Calculated properties

crystal & symmetry & theory & remark & mixing enthalpy with respect to P-1 SbI3Cl8 and P-1 SbI3F8 [meV/atom] \\
\hline
SbI3Cl3F5 & P1 & PBE+D3(BJ) & doubtful: the cell and its end members may not have kept one structure & 48.10 \\